DFT results

We ran GGA-PBEsol on Sn3C5 in P-43m and found that its atomic volume is 13 Å³/atom.
When MnNiH4 in P4/mmm is calculated with vdW-DF2, the atomic volume is 6 Å³/atom.